Simulation summary

Formula & System & Theory & Remark & Result \\
\hline
SiMe2(NMe2)2 adsorbed on bare monoclinic HfO2(001) & molecularly adsorbed at 0.95 per nm² & r2SCAN+rVV10 & the surface is metastable, as it has a lower form; a bond of the surface opens & sum of the net atomic Bader charges over the adsorbate 0.09 e; vacuum energy level shift on adsorption -1.15 eV \\
SiHF adsorbed on Ir(100) & - & rev-vdW-DF2 & - & Bader net charge Q_ads 0.70 e; ΔWF on adsorption, 1.19 nm² per adsorbate 0.07 eV; highest-frequency harmonic mode of the adsorbate 2123 cm-1 \\
EtOH adsorbed on TiN(111), with a full layer of F in the places of the next N & molecularly adsorbed at 1.08 per nm² & r2SCAN+rVV10 & an idealized termination & sum of the net atomic Bader charges over the adsorbate 0.02 e; change in work function on adsorption (ΔΦ) -0.16 eV \\
iPrOH adsorbed on fluorinated anatase TiO2(101), with 5.2 terminal F and 5.2 bridging F per nm² & molecularly adsorbed at 0.86 per nm² & r2SCAN+rVV10 & - & sum of the net atomic Bader charges over the adsorbate 0.15 e; vacuum energy level shift on adsorption -1.03 eV \\
Co(acac)3 adsorbed on Co/Si-terminated CoSi(100) precovered with 5.1 Cl per nm² & 1.56 nm² cell, acac: acetylacetonate & rev-vdW-DF2 & - & Bader net charge Q_ads 0.19 e; ΔΦ_ads -0.70 eV; highest-frequency harmonic mode of the adsorbate 3117 cm-1 \\
pyridine adsorbed on Pt(111), with a quarter layer of O in fcc hollows (2×2) & molecularly adsorbed at 0.94 per nm² & r2SCAN+rVV10 & at best metastable, as a reacted form is lower in r2SCAN+rVV10 & sum of the net atomic Bader charges over the adsorbate 0.23 e; change in work function on adsorption (ΔΦ) -1.64 eV \\
SiH2I(ads) on NbSi2(10-12) (Si-term., 3.9 N(CH3)2/nm² preadsorbed) & cell cross-section 1.53 nm^2 & rev-vdW-DF2 & the layer rearranges into a higher form than its reference, and a lower one may exist & Bader net charge Q_ads -0.81 e; ΔΦ_ads 0.19 eV; highest-frequency harmonic mode of the adsorbate 1555 cm-1 \\
C2H5 on Mo(110) with 2.9 preadsorbed (CH3)3CN per nm² & cell cross-section 1.75 nm^2 & rev-vdW-DF2 & - & Bader net charge Q_ads -0.52 e; ΔΦ_ads -0.16 eV; highest-frequency harmonic mode of the adsorbate 3023 cm-1 \\
Rh(CH2CHCHCH2)Cp adsorbed on Rh(211) precovered with 7.9 NH per nm² & cell cross-section 1.78 nm^2 & rev-vdW-DF2 & - & Bader net charge Q_ads -0.02 e; ΔΦ_ads -0.22 eV; highest-frequency harmonic mode of the adsorbate 3152 cm-1 \\
Co(CO)3 adsorbed on Si-terminated CoSi2(111) precovered with 5.4 N per nm² & 1.12 nm² cell & rev-vdW-DF2 & the surface itself rearranges; the layer has a lower arrangement that the search missed; may include a further rebuilding of the surface; the layer is metastable & Bader net charge Q_ads -0.21 e; ΔΦ_ads 0.05 eV; highest-frequency harmonic mode of the adsorbate 2046 cm-1 \\
adsorbed RuO4 on bare Al(111) & molecularly adsorbed at 0.91 per nm² & r2SCAN+rVV10 & at best metastable, as a reacted form is lower in r2SCAN+rVV10; some Bader basins are ill defined & sum of the net atomic Bader charges over the adsorbate -2.49 e \\
SiH3N(CH3)2 adsorbate on delta-Ni2Si(100) indexed with b < a < c, Ni termination, precovered with PF3 at 2.9 nm⁻² & cell cross-section 1.05 nm^2 & rev-vdW-DF2 & the layer rearranges into a higher form than its reference, and a lower one may exist; an adsorbed state may be short-lived; it may split as it lands & Bader net charge Q_ads 0.13 e; ΔΦ_ads -0.59 eV; highest-frequency harmonic mode of the adsorbate 3092 cm-1 \\